crystal	symmetry	case	theory	remark	result
C12H16AgBF4N4O2 (110) surface	P-4	terminated by F over HF, AgB, F (out of HF) and N, from the bulk band edges	DFT-HSE06	-	IP 8.6 eV
ZnBe3Se4	P-43m	point defect V_Zn	r2SCAN with HSE06 band edges	further charges may be stable	unpaired-electron count n_unp at a net charge of +2 0.00; unpaired-electron count n_unp at a net charge of 0 0.00; unpaired-electron count n_unp at a net charge of -1 1; unpaired-electron count n_unp at a net charge of -2 0.00
chalcopyrite MgSnAs2	-	point defect V_As, in the growth regime where the defect forms most readily	r2SCAN+rVV10 with HSE06 band edges	-	E_f(q = +3, E_F = E_VBM) 1.99 eV; E_f(q = +2, E_F = E_VBM) 1.78 eV; E_f(q = +1, E_F = E_VBM) 1.41 eV; E_f(q = 0, E_F = E_VBM) 1.91 eV; E_f(q = -1, E_F = E_VBM) 2.68 eV; E_f(q = -2, E_F = E_VBM) 4.65 eV
BaMnSbF	P4/nmm	-	r2SCAN+rVV10	-	magnetic moment per atom 0.0 Bohr magnetons per atom
CdGa4Sb4Se	R3m	Ga on Cd's site, in the growth that favours it most	r2SCAN+rVV10 with HSE06 band edges	-	E_form (E_F at midgap) 0.63 eV
DyMgIn (10-10) surface	P-62m	terminated by DyMgIn over Mg	DFT-r2SCAN	-	WF 3.6 eV
Ba(N3)2	P21/m	self-trapped electron	DFT-r2SCAN	-	energy gain of the trapped state over the delocalized state 1.02 eV; energy level below the conduction band minimum 3.13 eV; lattice distortion energy 2.11 eV; barrier height for site-to-site hopping 0.54 eV
TlHgGaF6	P312	Ga on Hg's site, in the growth that favours it most	r2SCAN with HSE06 band edges	further charges may be stable	E_f(q = +1, E_F = E_VBM) -1.27 eV; E_f(q = 0, E_F = E_VBM) 0.57 eV